| Formula | Space group | Case | Method | Remark | Ballistic conductance normalised by that of the bare film for the same transport direction |
|---|---|---|---|---|---|
| rhodium metal (Rh) | Fm$\bar{3}$m | isolated 1.1 nm thick (111) slab, 5 atomic layers, with 8 F atoms/nm² adsorbed in an ordered layer on the top face, 300 K, current along [1-21] | r2SCAN meta-GGA | not checked against measurements; for the clean film: magnetic here, unlike the bulk, perhaps spuriously; for the clean film: functionals differ widely on its moments | 0.856 |